First-principles data

## tetragonal cesium tin bromide (I4/mcm, No. 140)
hybrid DFT (HSE06) results
calculated VBM–CBM gap: 0.94 eV

## trigonal Zr<sub>2</sub>NCl<sub>2</sub> (P-3m1, No. 164)
r²SCAN+rVV10 results
spin polarization of the current (negative for minority spin): 0.0 %
rms Fermi velocity: 7.60 10⁵ m/s
smallest unscreened plasma frequency for any polarisation direction: 0.44 eV
resistivity–MFP product: 20.5 10⁻¹⁶ Ω m²
resistivity–mean free path product along the most favorable axis: 13.7 10⁻¹⁶ Ω m²
ω<sub>p</sub> (maximum over directions): 5.26 eV

## vacancy-ordered double perovskite cesium titanium bromide
DFT (r2SCAN) results
atomic volume: 35.2 A^3/atom

## Tl2(BH4)Br (R3m)
r²SCAN+rVV10 results
volumetric mass density: 5.64 g/cc
decomposition energy (negative if stable): 28 meV per atom
cohesion energy: 3.00 eV atom⁻¹